Computed values

compound  system  functional  remark  ΔEB(Al 2p3/2) relative to the substrate line [eV]
pristine AlN(10-10)  surface Al atom (bonded to 3 N, and to Cl of the adsorbate; 0.1 Å above the adsorbate-free surface's top heavy atom; one of 5 alike) beside reacted TaCl5 (split into Cl4Ta (on Al and N) and Cl (on Al)), adsorbate coverage of 1.08 per nm²  PBEsol ΔSCF on r2SCAN+rVV10 geometries  its lab check passed, but had no case like this; other products may be lower  1.02